DFT results

formula; space group; case; method; remark; result
CdAsP; Pna21; -; derived from a search for surface states (r2SCAN); -; share of the crystal's semilocal gap that the face keeps 100 %
La2RhSi; Amm2; -; r2SCAN+rVV10; -; formation energy -0.79 eV per atom
CsUBr6 (cesium hexabromouranate(V)); R-3; (11-20)-oriented surface; the study of adsorption in HSE06 (starting from r2SCAN+rVV10's structures); -; adsorption energy of CO by HSE06 -0.07 eV
Sc2HfN3; Immm; -; DFT-r2SCAN; 100% if the elements aren't told apart; share of the equilibrium shape on its main form of face 67 %
scheelite-type BaWO4; I41/a; -; DFT-HSE06; -; calculated least direct gap 6.38 eV
Ba5Hf4S13; I4/mmm; -; r2SCAN+rVV10; -; volume 25.4 Å³ per atom
NaLaTe2; P21/m; -; DFT-r2SCAN; -; volume 32.4 Å³ per atom
Pd4CdSi2; P42/mnm; (101)-oriented surface; DFT-r2SCAN; -; work function 4.43 eV
WSi8As7S8; P1; -; r2SCAN+rVV10; -; "density 3.75 g/cm³; energy above competing phases 241 meV/atom; cohesive energy 4.08 eV/atom"
ZrSnO3; R-3; interstitial H; r2SCAN+rVV10, against HSE06's band edges; -; "defect's donor level, below the conduction-band bottom 1.32 eV; defect's acceptor level, above the valence-band top 1.63 eV; defect's deepest level, from the nearer band edge 1.32 eV; formation energy of interstitial H⁺ at the valence-band top, from H2 gas -0.05 eV"
Mg15PbC8; F-43m; -; r2SCANh; -; calculated band gap 0.00 eV
Ag16Hg8Sn7MoSe32; Cm; -; r2SCAN+rVV10; -; formation energy -0.25 eV per atom
Ni2V4O9; Cc; -; r2SCAN+rVV10; -; "largest atomic moment 1.55 μB; magnetisation 0.16 T; lead of parallel spins over the best other order -43 meV per magnetic atom"
Ta5Al3C; P63/mcm; -; DFT-r2SCAN; -; bulk modulus 198 GPa
SbAsSe3; P21/c; (010)-oriented surface; r2SCAN+rVV10; -; ionization energy 5.47 eV
Sr3CaTi4O12; Pm; -; DFT-r2SCAN; -; magnetic moment 0.00 μB per atom